DFT results

formula, system, theory, minimum Pt-I distance [Å]
gaseous PtI4⁺, "doublet, rearranged, cation of: platinum tetraiodide", ωB97X-D3(BJ), 2.529